Simulation summary

Crystal & Space group & Functional & net magnetic moment μ [μB/atom] \\
\hline
Ag23SnTcSb7O32 & C2, No. 5 & r2SCAN & 0.00 \\